DFT results

| Formula | Symmetry | Case | Theory | Remark | Result |
|---|---|---|---|---|---|
| Pd5Au | C2/m | (100) surface, 4.5 Å film | DFT (r2SCAN) | - | density of electronic states g(E) within roughly 0.2 eV on either side of the Fermi level 1.986 states/eV per atom |
| CaMgIn | Pnma, no. 62 | (001) face, 4.4 Å film | r2SCAN+SOC | - | density of electronic states g(E) within roughly 0.2 eV on either side of the Fermi level 1.080 states/eV per atom |
| K2NiF4-type K2CoF4 | I4/mmm | (001) surface, 13.0 Å film | DFT (PBEsol) | - | density of electronic states g(E) within roughly 0.2 eV on either side of the Fermi level 0.700 states/eV per atom; spin polarisation near the Fermi level -99.97 %; largest local spin magnetic moment μ_spin 2.613 μ_B |
| BaIrAs2 | - | slab cut parallel to the (001) plane, about 11 Å thick (on the ordered crystal's own axes) | hybrid DFT (HSE06) | - | density of electronic states g(E) within roughly 0.2 eV on either side of the Fermi level 0.370 states/eV per atom |
| Ba2Ca3Ag2 | C2/m, no. 12 | - | rev-vdW-DF2 | doubtful: it relaxed to a cell whose proportions differ from the given one's by over 8% | density of electronic states g(E) within roughly 0.2 eV on either side of the Fermi level 0.855 states/eV per atom; G_VRH 8.49 GPa; Young's modulus (Voigt–Reuss–Hill average) 22.29 GPa; VRH Poisson's ratio 0.313; longitudinal wave velocity of the polycrystalline aggregate 2.854 km s⁻¹; polycrystalline transverse sound velocity 1.490 km s⁻¹ |
| Ir3Co | I4/mmm, no. 139 | (100) face, 7.5 Å film | DFT-LDA | - | density of electronic states g(E) within roughly 0.2 eV on either side of the Fermi level 1.572 states/eV per atom; spin polarisation near the Fermi level -17.79 %; largest local spin magnetic moment μ_spin 1.642 μ_B |
| PdAuCuSn2 | - | (11-20) film, about 9 Å thick (on the ordered crystal's own axes), with Bi for the outermost Sn | hybrid DFT (HSE06) | - | density of electronic states g(E) within roughly 0.2 eV on either side of the Fermi level 0.274 states/eV per atom |
| Mg3YCu3 | P63/m | (0001) surface, 10.9 Å film | r2SCAN+SOC | - | density of electronic states g(E) within roughly 0.2 eV on either side of the Fermi level 0.507 states/eV per atom |
| YPd6Zn5 | - | slab cut parallel to the (010) plane, about 12 Å thick ({110} on the underlying tetragonal axes), with Li for the outermost Pd | DFT (PBEsol) | - | density of electronic states g(E) within roughly 0.2 eV on either side of the Fermi level 0.469 states/eV per atom |
| CaC6 | R-3m | - | HSEsol | - | density of electronic states g(E) within roughly 0.2 eV on either side of the Fermi level 0.173 states/eV per atom |
| MgZr5Zn4 | P4/mmm | - | r2SCAN+SOC | - | density of electronic states g(E) within roughly 0.2 eV on either side of the Fermi level 0.366 states/eV per atom |
| L12 TaRh3 | Pm-3m, no. 221 | - | DFT (r2SCAN) | - | density of electronic states g(E) within roughly 0.2 eV on either side of the Fermi level 0.487 states/eV per atom; mean carrier speed at the Fermi energy 5.593 10⁵ m/s |
| Fe2PtNi | I-4m2 | (100) surface, 3.7 Å film | DFT (PBEsol) | - | density of electronic states g(E) within roughly 0.2 eV on either side of the Fermi level 1.080 states/eV per atom; spin polarisation near the Fermi level -57.37 %; largest local spin magnetic moment μ_spin 2.998 μ_B |
| Co4Ni | C2/m | - | MS-PBEl | - | density of electronic states g(E) within roughly 0.2 eV on either side of the Fermi level 0.880 states/eV per atom; spin polarisation near the Fermi level -68.45 %; largest local spin magnetic moment μ_spin 1.823 μ_B |
| AgCu2Al4 | I4mm | (100) surface, 4.1 Å film | HSEsol | doubtful: the cell's symmetry or starting geometry may have kept it from a lower structure | density of electronic states g(E) within roughly 0.2 eV on either side of the Fermi level 0.271 states/eV per atom |
| Sr5MgIn4 | - | slab cut parallel to the (110) plane, about 9 Å thick, with Hg for the outermost In | MS1 | doubtful | density of electronic states g(E) within roughly 0.2 eV on either side of the Fermi level 0.713 states/eV per atom |